When the Si_3≡Si• defect near the interface of SiO2 on Si-strained Si0.75Ge0.25(001) (0.8 Å into the Si0.75Ge0.25 from interface 2, total charge +1, reaction: Si-H → H in one of that atom's back bonds) is calculated with HISS (remark: one path at one site in one model; the products have a lower arrangement; the same calculation in HSE06 missed its lab check), the final-state energy relative to the neutral passivated site and a hole at the valence-band top of Si0.75Ge0.25 is 1.56 eV.